First-principles data

r2SCAN meta-GGA gives Cs2Ag2Cd2Te3Se (C2) (remark: without LO-TO splitting) a highest zone-center phonon of 156 cm⁻¹.
rigid-ion Morse (force field) predicts that γ-Mg2GeO4 (+3.6% strain along the [001] axis, no transverse cell relaxation) has an energy relative to the unstrained cell of 9.739 meV/atom and a uniaxial stress, positive in tension of 7.876 GPa.
DFT (PBEsol) gives ordered ZnTe0.5Se0.5 (Cm) ((001) in-plane biaxial strain of +2.4%, no out-of-plane cell relaxation) a lowest optical phonon at the zone centre (negative if imaginary) of 40.59 cm⁻¹.
PET-OMat-S (machine-learned potential) gives Ge4S6SeTe (R3m) a volume of 22 Å³ per atom.
DFT (PBEsol) predicts that NbRh (P2/m) has a computed band gap of 0.0 eV. In experiments on NbRh (phase not stated), the band gap is 0 eV (a metal, no gap).
HSE06 hybrid DFT gives Ba3Zn2P4 (C2/m) a computed band gap of 0.2 eV.
DFT (PBEsol) predicts that Li3PSe4 (P-43m) has a volume of 30 Å³ per atom.
r2SCAN meta-GGA predicts that MgCd4Hg3Se8 (P3m1) has a hole mass (harmonic mean over directions) of 0.173 m_e.
PBEsol+D4 predicts that rock-salt ZnO has a computed band gap of 0.9 eV. Measurements on ZnO (wurtzite, P63mc) find a band gap of 3.35 eV (300 K, direct).
AM05 gives WTiSi2 (P4mm) a density of states within about 0.2 eV of the Fermi level of 0.454 states/eV per atom and a mean Fermi velocity of 5.362 10⁵ m/s.
HISS gives Pt2Si (Immm) a density of states within about 0.2 eV of the Fermi level of 0.243 states/eV per atom and a mean Fermi velocity of 10.62 10⁵ m/s.
PET-MAD-S 1.6 (machine-learned potential) gives M'-YTaO4 (P2/c) (remark: without LO-TO splitting) a highest zone-center phonon of 800 cm⁻¹. Measurements on it find a highest zone-centre phonon of 818 cm⁻¹ (M' (modified monoclinic), powder, Raman-active modes only, Raman spectroscopy).
r2SCAN meta-GGA predicts that Y2ScInN4 (Cmmm) (at 8 GPa) has a lattice constant a of 6.603 Å, a lattice constant b of 9.387 Å, a lattice constant c of 3.326 Å, a density of 6.342 g/cm³, a mean distance to the nearest neighbour of 2.303 Å and a shortest distance from Y to its first shell of neighbours of 2.345 Å.
r2SCAN meta-GGA predicts that 21R-SiC (R3m) (uniaxially strained by +3.6% along [1-100]) has a lattice constant a of 3.158 Å, a lattice constant c of 52.72 Å, a density of 3.138 g/cm³, a mean distance to the nearest neighbour of 1.891 Å, a shortest distance from Si to its first shell of neighbours of 1.889 Å and a longest distance from Si to its first shell of neighbours of 1.930 Å. When unstrained SiC (21R, R3m) is measured, a = 3.08, c = 52.89 Å. When unstrained SiC (phase not stated) is measured, the density is 3.2 g/cm³ (fiber).
vdW-DF2 gives Sr2Ru4SiGe3 (Amm2) a density of states within about 0.4 eV of the Fermi level of 0.521 states/eV per atom and an energy of mixing from SrRu2Ge2 and SrRu2Si2 in the I4/mmm structure of -3.328 meV/atom.
HSE12s gives Ca2AgIn (Fm-3m) (remark: without LO-TO splitting) a highest zone-center phonon of 182 cm⁻¹.
r2SCAN meta-GGA gives ZrPtPdAu (Pmmm) a density of 14.39 g/cm³, a mean distance to the nearest neighbour of 2.809 Å, a lattice constant a of 3.961 Å, a lattice constant b of 3.985 Å, a lattice constant c of 4.310 Å and a mean distance from the Pt site to its 12 nearest neighbours of 2.890 Å.
TM gives LaPd4Zn (Cmmm) (under biaxial strain of -1.5% in the (100) plane) a density of states within about 0.2 eV of the Fermi level of 0.379 states/eV per atom, an energy relative to the unstrained cell of 6.873 meV/atom and a mean in-plane stress, positive in tension of -3.646 GPa.
r2SCAN meta-GGA predicts that KGaPH (P3m1) has a density of 2.936 g/cm³, a mean distance to the nearest neighbour of 2.055 Å, a lattice constant a of 3.922 Å, a lattice constant c of 5.980 Å and a mean distance from the K site to its 3 nearest neighbours of 2.560 Å.
r2SCAN meta-GGA gives In2PbCl6 (R3) a volume of 29 Å³ per atom.
DFT (PBEsol) predicts that WCu4 (I4/mmm) has a bulk modulus of 195 GPa.
DFT (PBEsol) predicts that La2YMg (Pmmm) has a bulk modulus of 33 GPa.
MS0 gives Mg2SrS3 (P-3m1) a volume of 21 Å³ per atom.
rVV10 predicts that Pb2ZnI6 (P-31m) (on the lattice of Pb2CdI6) has a lowest optical phonon at the zone centre (negative if imaginary) of 12.32 cm⁻¹.